HfTa<sub>2</sub>SnSe<sub>8</sub> (space group P2/m); rVV10; formation enthalpy: -0.76 eV atom⁻¹
Ta2Nb2C3 (space group R-3m); PET-OMAD-S (machine-learned potential); formation enthalpy: -0.62 eV atom⁻¹